formula, symmetry, system, theory, result
orthorhombic Ag2HgSiS4, "Pmn21, no. 31", -, HSE06, maximum first-shell Si–neighbour separation r_max 2.140 angstrom
monoclinic Ge13SiC2, "Cm, no. 8", -2% axial strain in the [001] direction, r²SCAN, maximum first-shell Si–neighbour separation r_max 2.411 angstrom; average transverse strain 0.380 %
orthorhombic Sr3SiO, "Imma, no. 74", -, HSE06, maximum first-shell Si–neighbour separation r_max 3.982 angstrom
C46H54Si2, P-1, -, rVV10, maximum first-shell Si–neighbour separation r_max 1.912 angstrom